Computed values

We ran r²SCAN on a neutral Ag-on-Sn antisite in Ag2SnSb in P21/m (32-atom cell) and found that its density of states within about 0.4 eV of the Fermi level is 0.347 states/eV per atom. We ran HSE06 on a neutral vacant Ge site (site 3 of 3) in BaSi2-type SrGe2 (24-atom cell) and found that its theoretical gap between filled and empty levels is 0.169 eV. We ran vdW-DF-C09 on substitutional Sb on the Bi site in In2PBi in I-42d (1 in 8) (remark: doubtful: the k-points may have missed a band edge, or a crossing of bands) and found that its theoretical gap between filled and empty levels is 0.083 eV. When substitutional Se on the Te site (3-fold site) in Cr4VTe8 in P-3m1 (1 in 16) is calculated with PBEsol+DMFT, the largest lasting moment of a d shell in the paramagnet is 3.479 μB and the largest instantaneous moment of a d shell is 3.704 μB. When a neutral vacant Te site (site 6 of 8) in ordered BeCd0.25Zn0.75Te2 in P3m1 (48-atom cell, from the pure elements) is calculated with r2SCAN+rVV10, the formation energy is 1.3 eV. We ran r2SCAN+SOC on ScPtIn2 (001) in Cmcm (7.6 Å film) (remark: doubtful: it includes the strain energy of another functional's geometry) and found that its surface energy is 1.3 J/m². When ScV2 (101) in I4/mmm (9.0 Å film) is calculated with LDA, the work function is 3.8 eV. When SrCuMnTe3 in P21/m is calculated with r2SCAN+rVV10, the density of states within about 0.4 eV of the Fermi level is 0.477 states/eV per atom, the spin polarisation near the Fermi level is 66.92 % and the largest spin moment on one atom is 4.327 μB. When BaHfS3 in Cmcm is calculated with HISS (remark: doubtful), the hole mass (harmonic mean over directions) is 0.516 m_e. When PtAg4Cu3 in Pmmm is calculated with LDA, the density of states within about 0.4 eV of the Fermi level is 0.291 states/eV per atom. When a neutral Sr vacancy in Sr2TlSbO6 in R-3 (30-atom cell, from the pure elements) is calculated with BLYP+D3 (remark: doubtful: it includes the strain energy of another functional's geometry), the formation energy is 9.9 eV. When Ti2MoAl3 in Cmmm is calculated with v2-sregTM, the density of states within about 0.2 eV of the Fermi level is 0.695 states/eV per atom. When Ge substituting for Ga (14-fold site) in Ru3PtGa4 in R-3m (1 in 16) is calculated with PBEsol, the density of states within about 0.4 eV of the Fermi level is 0.358 states/eV per atom. When Ti3IrPdIn3 in P-6 is calculated with r²SCAN, the density of states within about 0.4 eV of the Fermi level is 0.705 states/eV per atom. When HfW2TiO8 in Imm2 is calculated with r²SCAN, the density of states within about 0.4 eV of the Fermi level is 0.382 states/eV per atom. When Ca4Au2Ge (10-11) in R-3m (8.6 Å film) is calculated with HSE06, the work function is 2.6 eV. We ran r²SCAN on a neutral Pd-on-As antisite defect (8-fold site) in Pd2As in Cc (36-atom cell, As-rich) and found that its formation energy is 2.1 eV. When Mn6Ge2P (10-10) in P-62m (5.5 Å film) is calculated with MACE-MPA-0 (machine-learned potential), the surface energy is 1.6 J/m². We ran DSH on SnSiS3 in R3c and found that its theoretical band gap is 1.6 eV. We ran r²SCAN on Co2PdNi4 in R-3m and found that its lattice constant a is 2.528 Å, its lattice constant c is 43.05 Å, its density is 9.599 g/cm³, its mean distance to the nearest neighbour is 2.466 Å and its shortest distance between two atoms is 2.454 Å. We ran DSH on substitutional Ta on the Zr site in BaZrO3 in R-3c (1 in 6) (remark: doubtful) and found that its net spin moment of the cell is 0.500 μB and its largest spin moment on one atom is 0.094 μB. When substitutional Au on the Cu site in IrCoCuSi in F-43m (1 in 8) is calculated with rMS-RPBEl, the density of states within about 0.4 eV of the Fermi level is 0.583 states/eV per atom. We ran r2SCAN+SOC on the (110) surface of TiRu2Ge in Fm-3m (6.4 Å film) and found that its work function is 4.4 eV. When Nb5MoC6 in P-62m is calculated with r²SCAN, the formation energy is -0.2 eV per atom. When the (100) surface of HfNb2CN2 in I4mm (9.4 Å film) is calculated with HSE06, the density of states within about 0.2 eV of the Fermi level is 0.242 states/eV per atom. We ran HISS on the (010) surface of Co4PdNi in Amm2 (7.6 Å film) and found that its theoretical band gap is 0.0 eV. When a neutral vacant S site (site 6 of 9) in a sheet of ordered W0.4Mo0.6S1.8Se0.2 (30-atom cell, from the pure elements) is calculated with HSE06, the formation energy is 3.1 eV. When a neutral vacant Cd site (site 2 of 4) in Cd4Zn3S6Se in R3m (42-atom cell) is calculated with r²SCAN, the mean outward shift of the defect site's first shell of neighbours is -0.186 Å and the largest shift of a host atom is 0.193 Å. When substitutional F on the B site in α-MoB2 (1 in 16) is calculated with HSE06, the substitution energy is 1.9 eV. We ran r2SCAN+D4 on a neutral vacant In site (site 1 of 3) in ordered In1.5Al1.5N2As in Cm (36-atom cell, from the pure elements) and found that its formation energy is -0.4 eV. We ran PET-OMat-S (machine-learned potential) on a neutral Sr vacancy (site 2 of 2) in Sr2TlInI6 in R3 (30-atom cell, from the pure elements) and found that its formation energy is 4.9 eV. When the (101) surface of Hf5PtZn4 in P4/mmm (6.5 Å film) is calculated with r²SCAN, the surface energy is 1.9 J/m².